formula, symmetry, theory, total energy with respect to the Cm configuration with 56% unlike-atom pairs [meV atom⁻¹]
MgZnO2, Cm, MACE-MPA-0 (machine-learned potential), 1.257